When the neutral V_Ba defect in BaYF5 in P4/mmm (pure-element reservoirs, 28-atom supercell) is calculated with WC (remark: doubtful: it includes the strain energy of another functional's geometry), the formation energy is 13.83 eV. We ran r2SCAN+D4 on the neutral V_Ag defect (next to 9 Ag, 2 Ca and 1 Zn) in CaAg11Zn in P-1 (pure-element reservoirs, 26-atom supercell) (remark: doubtful: it includes the strain energy of another functional's geometry) and found that its formation energy is 0.96 eV. We ran r2SCAN+D3(BJ)-ATM on the neutral V_Cs defect in Cs2TiP2 in Ibam (pure-element reservoirs, 30-atom supercell) and found that its formation energy is 2.10 eV. We ran GGA-PBEsol on the neutral Zn_Ga defect (site 2 of 3) in Ca2Zn3Ga4Al in P-4m2 (pure-element reservoirs, 40-atom supercell) and found that its formation energy is 0.23 eV. When a neutral O vacancy (next to 1 Mn, 1 Sb and 1 Sn) in MnSnSb2O8 in Cmmm (24-atom cell, from the pure elements) is calculated with r²SCAN (remark: not the ground state), the formation energy is 3.57 eV. We ran r2SCAN+D3(BJ) on the neutral V_S defect (site 1 of 3) in Sn4S3Se4Te in Pm (pure-element reservoirs, 24-atom supercell) and found that its formation energy is 1.71 eV. We ran SG4 on the neutral Zr_i defect in TlCuZrSe3 in Cmcm (pure-element reservoirs, 36-atom supercell) (remark: doubtful: it includes the strain energy of another functional's geometry) and found that its formation energy is 0.67 eV. We ran r²SCAN on the neutral V_Hf defect in MgHf2Ga9 in P4/mmm (pure-element reservoirs, 24-atom supercell) and found that its formation energy is 1.30 eV.